SnCoNiF6 (P312, no. 149) by HSE06 hybrid DFT → largest magnitude of the magnetisation integrated over one Co-centred atomic sphere 2.66 μB, largest magnitude of the magnetisation integrated over one Ni-centred atomic sphere 1.76 μB
WNb2TaSe8 (Imm2, no. 44) by HSE06 hybrid DFT → largest magnitude of the magnetisation integrated over one Nb-centred atomic sphere 0.56 μB, largest magnitude of the magnetisation integrated over one W-centred atomic sphere 0.25 μB, largest magnitude of the magnetisation integrated over one Ta-centred atomic sphere 0.23 μB
Cu3GeO4 (Cm, no. 8) by HSE06 hybrid DFT → largest magnitude of the magnetisation integrated over one Cu-centred atomic sphere 0.53 μB
K3Mn2Br8 (R-3m) by HSE06 hybrid DFT → largest magnitude of the magnetisation integrated over one Mn-centred atomic sphere 4.24 μB
Fe4O5F3 (P-1, no. 2) by HSE06 hybrid DFT → largest magnitude of the magnetisation integrated over one Fe-centred atomic sphere 4.07 μB, largest magnitude of the magnetisation integrated over one O-centred atomic sphere 0.19 μB
MnCaCs2Br6 (P-3m1, no. 164) by HSE06 hybrid DFT → largest magnitude of the magnetisation integrated over one Mn-centred atomic sphere 4.56 μB
Fe2Te4O11 (P2_1/c, no. 14) by HSE06 hybrid DFT → largest magnitude of the magnetisation integrated over one Fe-centred atomic sphere 4.00 μB, largest magnitude of the magnetisation integrated over one O-centred atomic sphere 0.14 μB
TaTe2 (R3m, no. 160) by HSE06 hybrid DFT → largest magnitude of the magnetisation integrated over one Ta-centred atomic sphere 0.53 μB
PtK4O4 (I4/m, no. 87) by HSE06 hybrid DFT → largest magnitude of the magnetisation integrated over one Pt-centred atomic sphere 0.71 μB, largest magnitude of the magnetisation integrated over one O-centred atomic sphere 0.32 μB
MnSrKBr5 (C2/c, no. 15) by HSE06 hybrid DFT → largest magnitude of the magnetisation integrated over one Mn-centred atomic sphere 4.44 μB
Fe3Pa(BO3)4 (P1) by HSE06 hybrid DFT → largest magnitude of the magnetisation integrated over one Fe-centred atomic sphere 4.08 μB
Cu2Mn3V(PO4)6 (P1) by HSE06 hybrid DFT → largest magnitude of the magnetisation integrated over one Mn-centred atomic sphere 3.28 μB, largest magnitude of the magnetisation integrated over one Cu-centred atomic sphere 0.81 μB, largest magnitude of the magnetisation integrated over one V-centred atomic sphere 0.78 μB